formula	symmetry	case	functional	result
Gd3Mg2AlSi2O12	I4_1/acd	-	DFT (r2SCAN)	shear modulus 92 GPa; Young's modulus 233 GPa
NaInTe2	R-3m	-	hybrid DFT (HSE06)	calculated band gap 0.57 eV
CoAl5Te3O18	C2/m	(100) surface, no spin	DFT (r2SCAN)	surface energy 1.62 J/m²
Lu3CuO6	P-1	-	r2SCAN+U	magnetic moment 0.00 μB per atom